crystal & space group & method & result \\
\hline
Cd5SSe2Te2 & R3m & PBE & lattice constant a 4.470 Å; lattice constant c 54.80 Å; density 5.291 g/cm³; mean distance to the nearest neighbour 2.687 Å; shortest distance between two atoms 2.564 Å \\
ordered Ge0.5Si2.5N4 & Pm & r2SCAN & lattice constant a 7.661 Å; lattice constant b 2.934 Å; lattice constant c 7.684 Å \\